DFT results

rev-vdW-DF2 gives the surface reaction HCOO_ads → HCO_ads + O_ads on single-crystal Ir(100) a dTS(O-C), breaking bond of 1.85 Å, an abs(ν_imag) at the TS, rigid slab of 377 cm-1, a Bader charge on the adsorbate in the transition state (net) of -0.92 e and a zero-point energy correction to the forward activation energy of -0.07 eV.